An O atom (bonded to 2 Al at 1.87 to 1.93 Å, 1 Zr at 2.20 Å and 1 Hf at 2.22 Å; 0.4 Å into the orthorhombic Hf0.5Zr0.5O2 from the interface) in a stack of orthorhombic Hf0.5Zr0.5O2(100)/amorphous Al2O3 stack was studied in HSE06 ΔSCF (remark: atoms' shifts narrowly missed their lab check; one small model of the interface; the alloy is an ordered stand-in), where its O 1s BE shift (vs. mean line inside orthorhombic Hf0.5Zr0.5O2) equals 0.51 eV.